We ran ωB97M-V//ωB97X-D3(BJ) on gaseous Ir(Me-amd)(C2H4) (name: (N,N'-dimethylacetamidinato)(ethylene)iridium) and found that its positive-ion energy change on relaxing from the neutral's geometry is -0.31 eV.

When gaseous Mg(CF3)2 (name: bis(trifluoromethyl)magnesium) is calculated with ωB97M-V//ωB97X-D3(BJ), the E(cation, rearranged minimum) − E(cation, neutral geometry) is -1.22 eV and the ΔE for anion relaxation from the neutral equilibrium structure is -0.92 eV.

When gaseous Ga(EtCp) (name: (ethylcyclopentadienyl)gallium) is calculated with ωB97M-V//ωB97X-D3(BJ), the positive-ion energy change on relaxing from the neutral's geometry is -0.53 eV.

We ran ωB97M-V//ωB97X-D3(BJ) on gaseous IrF6 (name: iridium hexafluoride) and found that its positive-ion energy change on relaxing from the neutral's geometry is -0.20 eV and its ΔE for anion relaxation from the neutral equilibrium structure is -0.27 eV.